First-principles data

Formula  System  Theory  Remark  Bader charge of the attacked Nb [e]  Bader charge of the leaving O [e]
amorphous Nb2O5  reaction Nb-O + H2 → Nb-H + H-O of one molecule with one Nb-O bond, at one 3.99 Å bond picked for a low transition state, with the attacked Nb bonded to 6 O, and the leaving O to 2 Nb at angles of 55° and 167° to the bond, before the molecule comes  r2SCAN+rVV10  a learned potential made the glass  2.81  -1.05